{"compound": "α-Ge₃N₄", "method": "HSE06@PBE", "computed Eg (direct) [eV]": 3.408}
{"compound": "sodium tantalum niobium oxide (Na₂TaNbO₆)", "space_group": "R3, no. 146", "method": "MACE-MPA-0 (machine-learned potential)", "G_VRH [GPa]": 57.58, "VRH-averaged elastic modulus E [GPa]": 147.2, "C11 [GPa]": 208.3, "C12 [GPa]": 68.72, "C13 [GPa]": 64.08, "C33 [GPa]": 186.7}